Computed values

When V3MnFe2C [Fd-3m] is calculated with PBEsol, the density is 7.36 g/cm³, the energy above competing phases is 28 meV/atom and the states at Fermi level is 0.84 per eV per atom.

We ran r2SCAN on monoclinic Zn2GeO3 [C2/c] and found that its density is 5.11 g/cm³, its energy above competing phases is 54 meV/atom and its cohesive energy is 4.07 eV/atom.

When orthorhombic Cu3Si [Pmma] (spin polarization neglected) is calculated with r2SCAN, the density is 7.75 g/cm³, the cohesive energy is 4.08 eV/atom and the states at Fermi level is 0.222 per eV per atom.

When NiAlSi2P4 [I-42m] is calculated with r2SCAN, the density is 3.08 g/cm³, the energy above competing phases is 62 meV/atom, the cohesive energy is 4.26 eV/atom and the states at Fermi level is 0.43 per eV per atom.

We ran r2SCAN on orthorhombic SrZnTe2 [Pmn21] (spin polarization neglected) and found that its density is 5.11 g/cm³ and its cohesive energy is 3.21 eV/atom.

When orthorhombic SrCaAgF5 [Pna21] is calculated with r2SCAN, the density is 4.86 g/cm³, the energy above competing phases is 42 meV/atom and the cohesive energy is 4.82 eV/atom.

In experiments on BiOF (P4/nmm), the density is 9.1 g/cm³ (E0_1 type). When zavaritskite (BiOF) is calculated with r2SCAN, the density is 9.31 g/cm³, the energy above competing phases is -23 meV/atom and the cohesive energy is 3.94 eV/atom.

We ran r2SCAN on orthorhombic YPtGe [Imm2] and found that its density is 10.12 g/cm³, its energy above competing phases is 25 meV/atom, its cohesive energy is 5.77 eV/atom and its states at Fermi level is 0.61 per eV per atom.

We ran r2SCAN on rhombohedral Al2HfN3 [R-3m] and found that its density is 6.41 g/cm³, its energy above competing phases is 617 meV/atom, its cohesive energy is 5.76 eV/atom and its states at Fermi level is 0.18 per eV per atom.

When MnScF6 [C2/c] is calculated with r2SCAN+U, the density is 3.24 g/cm³ and the energy above competing phases is 20 meV/atom.

When cubic Co4Ni [P213] is calculated with r2SCAN, the density is 8.97 g/cm³, the energy above competing phases is 81 meV/atom, the cohesive energy is 4.65 eV/atom and the states at Fermi level is 0.81 per eV per atom.

We ran r2SCAN on monoclinic Hf5C2 [Cm] and found that its density is 12.69 g/cm³, its energy above competing phases is 11 meV/atom, its cohesive energy is 7.37 eV/atom and its states at Fermi level is 0.34 per eV per atom.

We ran r2SCAN on SrTiC [Pmmn] and found that its density is 3.50 g/cm³, its energy above competing phases is 276 meV/atom, its cohesive energy is 5.08 eV/atom and its states at Fermi level is 0.45 per eV per atom.

We ran r2SCAN on Hf3PtC2 [P-3m1] and found that its density is 14.25 g/cm³, its cohesive energy is 7.67 eV/atom and its states at Fermi level is 0.383 per eV per atom.

When Cu2SnPS4F [P2] is calculated with r2SCAN+rVV10, the density is 4.13 g/cm³, the energy above competing phases is 70 meV/atom and the cohesive energy is 3.84 eV/atom.

When triclinic V2B2O5 [P-1] is calculated with r2SCAN+U, the density is 3.72 g/cm³ and the energy above competing phases is 25 meV/atom.

When orthorhombic YNiCoO4 [Pnma] is calculated with r2SCAN+U, the density is 6.10 g/cm³.

We ran r2SCAN on AuGeNbO5 [P3] and found that its density is 7.68 g/cm³, its energy above competing phases is 88 meV/atom and its cohesive energy is 5.36 eV/atom.

We ran PBEsol on rhombohedral TaMn2C2 [R-3m] and found that its density is 10.13 g/cm³, its energy above competing phases is 139 meV/atom and its states at Fermi level is 0.60 per eV per atom.

When CaCuF4 [I4/mcm] is calculated with r2SCAN+U, the density is 4.00 g/cm³ and the energy above competing phases is -13 meV/atom.

When cubic LaCuO3 is calculated with r2SCAN+U, the density is 7.32 g/cm³ and the energy above competing phases is 37 meV/atom.

We ran r2SCAN on SrY2ZnO5 [P21/m] and found that its density is 5.14 g/cm³, its energy above competing phases is 91 meV/atom and its cohesive energy is 5.95 eV/atom.

We ran r2SCAN on orthorhombic Zn3AlCrN4 [Pmn21] and found that its density is 5.25 g/cm³, its energy above competing phases is 76 meV/atom, its cohesive energy is 3.92 eV/atom and its states at Fermi level is 0.13 per eV per atom.

We ran r2SCAN on trigonal SnSi6 [P-3m1] and found that its density is 3.19 g/cm³, its energy above competing phases is 47 meV/atom, its cohesive energy is 4.42 eV/atom and its states at Fermi level is 0.08 per eV per atom.

When monoclinic Sc3O5 [Pc] is calculated with r2SCAN, the density is 3.84 g/cm³, the energy above competing phases is 76 meV/atom and the cohesive energy is 6.83 eV/atom.

When ReOCl4 (phase not stated) is measured, the density is 3.309 g/cm³. We ran r2SCAN+rVV10 on tetragonal ReOCl4 [I4] and found that its density is 4.11 g/cm³, its energy above competing phases is -34 meV/atom and its cohesive energy is 3.75 eV/atom.

We ran r2SCAN+rVV10 on monoclinic LaBiSbO6 [P2/c] and found that its density is 6.92 g/cm³, its energy above competing phases is 84 meV/atom and its cohesive energy is 5.03 eV/atom.

When cubic Rb2ScInF6 [Fm-3m] is calculated with r2SCAN, the density is 3.83 g/cm³, the energy above competing phases is 84 meV/atom and the cohesive energy is 4.57 eV/atom.

When trigonal Na4AlNH4 [P3m1] is calculated with r2SCAN+rVV10, the density is 1.85 g/cm³, the energy above competing phases is 31 meV/atom and the cohesive energy is 2.79 eV/atom.

We ran r2SCAN+rVV10 on triclinic Al2NbVTe6 [P-1] and found that its density is 5.67 g/cm³, its energy above competing phases is 119 meV/atom and its cohesive energy is 3.86 eV/atom.

We ran r2SCAN on TaCr2C2P [P63/mmc] and found that its density is 8.40 g/cm³, its cohesive energy is 5.99 eV/atom and its states at Fermi level is 0.43 per eV per atom.

We ran r2SCAN+U on Fe2VO5 [C2/c] and found that its density is 4.10 g/cm³ and its energy above competing phases is 50 meV/atom.